Simulation summary

CaNiSb (space group I41md) by DFT (r2SCAN) → main component V_zz of the EFG tensor at Ca -0.17 ×10²¹ V/m², asymmetry parameter of the electric field gradient at Ca 0.22, Ca quadrupolar coupling constant C_Q (absolute value) 0.164 MHz, highest NQR transition frequency for Ca 0.035 MHz, main component V_zz of the EFG tensor at Ni 1.49 ×10²¹ V/m², asymmetry parameter of the electric field gradient at Ni 0.34
AlPt4Mg2La (space group #166) by DFT (r2SCAN) → main component V_zz of the EFG tensor at La -6.71 ×10²¹ V/m², asymmetry parameter of the electric field gradient at La 0.00, La quadrupolar coupling constant C_Q (absolute value) 33.4 MHz, highest NQR transition frequency for La 7.16 MHz, main component V_zz of the EFG tensor at Mg 1.34 ×10²¹ V/m², asymmetry parameter of the electric field gradient at Mg 0.00
Ag2ZnSeBr2 (space group Cmc21) by r2SCAN+rVV10 → main component V_zz of the EFG tensor at Se -16.6 ×10²¹ V/m², asymmetry parameter of the electric field gradient at Se 0.18, main component V_zz of the EFG tensor at Br 6.52 ×10²¹ V/m², asymmetry parameter of the electric field gradient at Br 0.56, Br quadrupolar coupling constant C_Q (absolute value) 48.6 MHz, highest NQR transition frequency for Br 25.6 MHz
Mn2Co (space group I4/mmm) by DFT (r2SCAN) → main component V_zz of the EFG tensor at Mn -0.90 ×10²¹ V/m², asymmetry parameter of the electric field gradient at Mn 0.01, Mn quadrupolar coupling constant C_Q (absolute value) 7.21 MHz, highest NQR transition frequency for Mn 2.16 MHz, main component V_zz of the EFG tensor at Co 1.59 ×10²¹ V/m², asymmetry parameter of the electric field gradient at Co 0.00
VNi3Se2S2 (space group #35) by DFT (r2SCAN) → main component V_zz of the EFG tensor at V 0.69 ×10²¹ V/m², asymmetry parameter of the electric field gradient at V 0.73, V quadrupolar coupling constant C_Q (absolute value) 0.869 MHz, highest NQR transition frequency for V 0.176 MHz, main component V_zz of the EFG tensor at Se -10.4 ×10²¹ V/m², asymmetry parameter of the electric field gradient at Se 0.02
ZnCu2Pd3 (space group #123) by DFT (r2SCAN) → main component V_zz of the EFG tensor at Cu 0.32 ×10²¹ V/m², asymmetry parameter of the electric field gradient at Cu 0.00, Cu quadrupolar coupling constant C_Q (absolute value) 1.71 MHz, highest NQR transition frequency for Cu 0.853 MHz, main component V_zz of the EFG tensor at Zn -0.53 ×10²¹ V/m², asymmetry parameter of the electric field gradient at Zn 0.00
YCo2CP (space group Cmcm) by DFT (r2SCAN) → main component V_zz of the EFG tensor at Y 5.24 ×10²¹ V/m², asymmetry parameter of the electric field gradient at Y 0.57, main component V_zz of the EFG tensor at Co 2.41 ×10²¹ V/m², asymmetry parameter of the electric field gradient at Co 0.85, Co quadrupolar coupling constant C_Q (absolute value) 24.5 MHz, highest NQR transition frequency for Co 4.85 MHz
NpFr2Br6 (space group #225) by r2SCAN+U → main component V_zz of the EFG tensor at Fr 0.00 ×10²¹ V/m², main component V_zz of the EFG tensor at Br 8.32 ×10²¹ V/m², asymmetry parameter of the electric field gradient at Br 0.00, Br quadrupolar coupling constant C_Q (absolute value) 62.1 MHz, highest NQR transition frequency for Br 31.1 MHz
GaMoTi (space group #139) by DFT (r2SCAN) → main component V_zz of the EFG tensor at Ti -2.60 ×10²¹ V/m², asymmetry parameter of the electric field gradient at Ti 0.00, Ti quadrupolar coupling constant C_Q (absolute value) 15.5 MHz, highest NQR transition frequency for Ti 3.33 MHz, main component V_zz of the EFG tensor at Mo -4.23 ×10²¹ V/m², asymmetry parameter of the electric field gradient at Mo 0.20
Np3AlRb2O12 (space group #12) by r2SCAN+U → main component V_zz of the EFG tensor at Rb 0.48 ×10²¹ V/m², asymmetry parameter of the electric field gradient at Rb 0.39, Rb quadrupolar coupling constant C_Q (absolute value) 1.56 MHz, highest NQR transition frequency for Rb 0.801 MHz, main component V_zz of the EFG tensor at Al 0.41 ×10²¹ V/m², asymmetry parameter of the electric field gradient at Al 0.37
Al2Mg3Sc2 (space group #65) by DFT (r2SCAN) → main component V_zz of the EFG tensor at Sc -3.22 ×10²¹ V/m², asymmetry parameter of the electric field gradient at Sc 0.16, Sc quadrupolar coupling constant C_Q (absolute value) 17.1 MHz, highest NQR transition frequency for Sc 3.66 MHz, main component V_zz of the EFG tensor at Al 1.72 ×10²¹ V/m², asymmetry parameter of the electric field gradient at Al 0.43
TeAt3 (space group C2/m) by r2SCAN+rVV10 → main component V_zz of the EFG tensor at Te -29.5 ×10²¹ V/m², asymmetry parameter of the electric field gradient at Te 0.62
In4ZnIr2 (space group #166) by DFT (r2SCAN) → main component V_zz of the EFG tensor at Zn -14.3 ×10²¹ V/m², asymmetry parameter of the electric field gradient at Zn 0.00, Zn quadrupolar coupling constant C_Q (absolute value) 42.3 MHz, highest NQR transition frequency for Zn 12.7 MHz
ULa2N4 (space group #55) by DFT (r2SCAN) → main component V_zz of the EFG tensor at La -11.5 ×10²¹ V/m², asymmetry parameter of the electric field gradient at La 0.28, La quadrupolar coupling constant C_Q (absolute value) 57.1 MHz, highest NQR transition frequency for La 12.1 MHz, main component V_zz of the EFG tensor at U -49.6 ×10²¹ V/m², asymmetry parameter of the electric field gradient at U 0.76
Zn4RhNi5 (space group #123) by DFT (r2SCAN) → main component V_zz of the EFG tensor at Rh -1.65 ×10²¹ V/m², asymmetry parameter of the electric field gradient at Rh 0.00
KTlPbSe2 (space group C2/m) by r2SCAN+rVV10 → main component V_zz of the EFG tensor at K 0.94 ×10²¹ V/m², asymmetry parameter of the electric field gradient at K 0.33, K quadrupolar coupling constant C_Q (absolute value) 1.38 MHz, highest NQR transition frequency for K 0.701 MHz, main component V_zz of the EFG tensor at Tl -26.6 ×10²¹ V/m², asymmetry parameter of the electric field gradient at Tl 0.24